When SnGeSe₂ (R-3m, #166) (uniaxially strained by +3.6% along [11-20]) is calculated with PBEsol, the E_strain is 6.757 meV/atom and the stress along the uniaxial loading direction (positive for tension) is 2.511 GPa.